Calculated properties

intermetallic TiMnRh2 (P4/mmm, #123) was studied in WC (remark: not the ground state), where its magnetic moment equals 1.00 Bohr magnetons per atom.

Within DFT (r2SCAN), intermetallic AgNi3Al4 (P4/mmm, #123) is found to have a volume of 12.8 Å³/atom.

Ba3Sr3Pb2SbGe3 (C2) was studied in DFT (r2SCAN), where its average of the 2 shortest interatomic distances from the Sb site equals 2.884 Å.

In3BAs4 (R-3m) (at 6 GPa) was studied in DFT (PBEsol), where its unit cell dimension a equals 3.614 Å, its lattice parameter c equals 39.45 Å, its density equals 7.311 g/cc, its mean NN distance equals 2.592 Å and its first-shell ⟨d⟩ at the As site equals 2.609 Å.